Simulation summary

When trigonal LaAu₂ZnGa₂ (space group No. 164) is calculated with DFT-HSE06, the density of states within about 0.2 eV of the Fermi energy is 0.383 states/eV per atom. We ran AM05 on the neutral hydrogen interstitial in tetragonal Ta₅AlSi₂ (space group No. 140) (32-atom cell) and found that its density of states within about 0.4 eV of the Fermi energy is 0.287 states/eV per atom. We ran DFT-PBEsol on a (110)-oriented surface of tetragonal ordered IrIn₀.₂Ga₀.₈ (space group No. 123) (6.3 Å film) and found that its work function φ is 5.0 eV. When arsenic substituting for phosphorus (site 5 of 5) in rhombohedral InGa₂B₂P₅ (space group No. 160) (1 in 15) is calculated with r2SCAN+SOC (remark: doubtful: it includes the strain energy of another functional's geometry), the substitutional energy is 0.6 eV. We ran DFT-PBEsol on a (110)-oriented surface of tetragonal LaY₂In₃ (space group No. 123) (10.6 Å film) and found that its surface energy γ is 1.0 J m-2. When the neutral barium vacancy in tetragonal BaMg₂AuZn (space group No. 107) (25-atom cell, from the pure elements) is calculated with MACE-MPA-0 (machine-learned potential), the defect formation enthalpy ΔHf is 2.4 eV. When monoclinic Ca₄Ru₂CoIrSn₈ (space group No. 8) is calculated with DFT-r2SCAN, the calculated band gap is 0.0 eV. When bromine substituting for oxygen (site 1 of 3) in monoclinic YCrO₄F (space group No. 12) (1 in 16) is calculated with GAM (remark: doubtful: it includes the strain energy of another functional's geometry), the substitutional energy is 1.9 eV. When La substituting for Ba (10-fold site) in Ba3VO5 (space group I4/mcm) (1 in 12) is calculated with SCAN+rVV10, the net spin magnetic moment per cell is 5 μ_B and the largest on-site spin moment is 1.135 μ_B. We ran PBEsol+DMFT on ruthenium substituting for zinc in chalcopyrite-type zinc silicon phosphide (10% Ru) and found that its largest screened d-shell local moment in the paramagnetic phase is 0.918 μ_B and its max. instantaneous d moment is 1.575 μ_B. When orthorhombic Sr₃SiS (space group No. 74) is calculated with DFT-PBEsol, the density is 3.244 g/cm3, the average nearest-neighbor distance is 2.916 Å, the lattice parameter a is 7.713 Å, the lattice parameter b is 11.26 Å, the lattice constant c is 7.614 Å and the average distance from S to its 6 nearest neighbors is 2.891 Å. When monoclinic ordered Mg₀.₅Hg₀.₅Cu₄P₂ (space group No. 12) is calculated with SOGGA (remark: doubtful: the cells may differ in a second way, such as a distortion that only some of them made, so their differences needn't come from the stated change), the density of states within about 0.4 eV of the Fermi energy is 0.250 states/eV per atom. When the neutral selenium vacancy (site 5 of 5) in monoclinic NbMo₃S₃Se₅ (space group No. 8) (24-atom cell, from the pure elements) is calculated with DFT-HSE06 (remark: doubtful: it includes the strain energy of another functional's geometry), the defect formation enthalpy ΔHf is 3.1 eV. We ran DFT-r2SCAN on a (11-20)-oriented surface of rhombohedral ordered In₀.₂Ga₀.₈As₀.₂Sb₀.₈ (space group No. 160) (6.5 Å film) and found that its surface energy γ is 0.5 J m-2. We ran DFT-r2SCAN on monoclinic Pd₄Cu₃Sn₂ (space group No. 12) and found that its density of states within about 0.4 eV of the Fermi energy is 0.320 states/eV per atom. We ran CAM-B3LYP on rhombohedral YBiC₃N₆ (space group No. 161) (remark: doubtful: it includes the strain energy of another functional's geometry) and found that its alloy formation enthalpy from the R-3c parent compounds Y₂C₃N₆ and Bi₂C₃N₆ is -5.840 meV/atom. When a neutral cadmium antisite on the lead site in trigonal Pb₂CdSeTe₂ (space group No. 164) (24-atom cell) is calculated with MS-B86bl, the calculated largest energy gap near the Fermi level is 0.255 eV and the calculated energy gap between occupied and unoccupied states is 0.255 eV. We ran DFT (LDA) on the (11-20) surface of SrGa5 (space group P6/mmm) (11.4 Å film) and found that its work function φ is 3.6 eV. We ran HISS on tetragonal tungsten digermanide (WGe₂) (space group No. 139) and found that its density of states within about 0.4 eV of the Fermi energy is 0.137 states/eV per atom. When indium substituting for thallium in trigonal YPdTl (space group No. 157) (1 in 9) is calculated with DFT-HSE06, the substitutional energy is -0.5 eV. We ran rev-vdW-DF2 on orthorhombic LaPtSiGe (space group No. 38) (remark: doubtful: it includes the strain energy of another functional's geometry) and found that its alloy formation enthalpy from the Cmcm parent compounds LaPtGe₂ and LaPtSi₂ is 12.86 meV/atom. We ran r2SCAN+D3(BJ)-ATM on the neutral copper vacancy (6-fold site) in cubic Cu₅Sn (space group No. 216) (24-atom cell) and found that its density of states within about 0.4 eV of the Fermi energy is 0.384 states/eV per atom. We ran DFT (LDA) on sodium substituting for gallium in gallium phosphide (GaP) (25% Na) and found that its calculated largest energy gap near the Fermi level is 0.606 eV and its calculated energy gap between occupied and unoccupied states is 0.606 eV. In experiments on undoped GaP (zincblende, F-43m), the band gap is 2.25 eV (300 K). We ran DFT-r2SCAN on V2MoAu (space group P4/mmm) and found that its V/N is 15 Å3/atom. When nickel substituting for cobalt in hexagonal U₂Co₃Si (space group No. 194) (16.7% Ni) is calculated with DFT-PBEsol, the density of states within about 0.4 eV of the Fermi energy is 1.611 states/eV per atom and the electron spin polarization in an energy window around EF is 2.52 %. We ran DFT-PBEsol on the (010) surface of SrS3 (space group Aea2) (16.1 Å film) and found that its surface energy γ is 0.3 J m-2. When a (100)-oriented surface of tetragonal RaSr₂F₆ (space group No. 139) (4.2 Å film) is calculated with DFT-r2SCAN, the surface energy γ is 0.5 J m-2. We ran MACE-MPA-0 (machine-learned potential) on monoclinic HfNbNiSi₂ (space group No. 12) and found that its arithmetic mean of the Voigt and Reuss shear moduli is 94.14 GPa, its polycrystalline Young's modulus (Hill) is 240.8 GPa, its VRH Poisson's ratio is 0.279, its longitudinal acoustic velocity (polycrystalline average) is 5.985 km s⁻¹, its polycrystalline transverse sound velocity is 3.314 km s⁻¹ and its Debye temperature from elastic wave velocities is 446.1 K. When a (101)-oriented surface of tetragonal TaRu₂ (space group No. 141) (7.6 Å film) is calculated with DFT-HSE06, the calculated band gap is 0.0 eV. We ran HISS on a (110)-oriented surface of orthorhombic CaPtH₄ (space group No. 71) (12.0 Å film) and found that its CBM depth below vacuum is 3.5 eV. We ran SevenNet-l3i5 (machine-learned potential) on a neutral nickel antisite on the copper site in tetragonal Co₂NiCuAl₄ (space group No. 123) (32-atom cell, from the pure elements) and found that its defect formation enthalpy ΔHf is -1.0 eV. When cadmium substituting for aluminum (next to 3 Al, 2 Ni and 3 Pt) in trigonal PtNi₃Cu₂Al₄ (space group No. 156) (1 in 16) is calculated with DFT-PBEsol, the density of states within about 0.4 eV of the Fermi energy is 0.490 states/eV per atom.